Task: estimate the DFT (PBEsol) result for tetragonal MnNi3La2Si4 (#115).
Answer: transverse acoustic velocity vT in polycrystalline form 3.184 km s⁻¹ and Debye temperature from elastic wave velocities 419.1 K